PBEsol on HSE06 geometries run on diamond cubic Si (No. 227), C–Au defect pair (C_i–Au_Si), charge 0, spin 3/2, about Cs symmetry, nucleus: Si with 1 C at 1.83 Å, 3 Si at 2.32 to 2.50 Å and 1 Au at 2.48 Å, 1.83 Å from the atom with the most spin (remark: a state with opposed spins is lower; the ground state is unsure; not a gapped ground state in this method) finished: spin density integrated over the atom's Voronoi cell = 0.137 electrons